crystal & space group & case & method & remark & effective mass of electrons [m0] \\
\hline
Zn4MgS5 & #160 & 16 GPa & LDA & - & 0.41 \\
In2Sc4YN7 & #8 & under uniaxial strain of +1.2% in the [010] direction & PBEsol & - & 0.38 \\
Sc2Ge2Te5 & P-3m1 & -3.6% uniaxial strain along [0001] & GLLB-SC & - & 0.38 \\
Al2Ga4PAs5 & #8 & (100) biaxial strain, ε = +3% & PW91 & doubtful: the gap is so narrow that the bands may be inverted & 0.03 \\
TaScCa2O6 & #25 & - & LDA & doubtful & 0.78 \\
Cu4HfS4 & I-42m & - & PBE & - & 0.34 \\
Sn3SrBa2O9 & #123 & - & vdW-DF-cx & - & 0.15 \\
AlGaO3 & #146 & (0001) biaxial strain, ε = +3% & PBEsol & - & 0.31 \\